Calculated properties

## Pca2₁ HfO2 with 12.5% Ce on the cation sites, film constrained in plane to the (111) net of the polar phase, biaxially strained by -2%, own lowest-energy orientation, alloy modeled by one Hf28Ce4O64 SQS
r²SCAN+rVV10 results
Q_Bader(Ce), mean: 2.41 e
Q_Bader(Hf), mean: 2.73 e
Q_Bader(O), mean: -1.34 e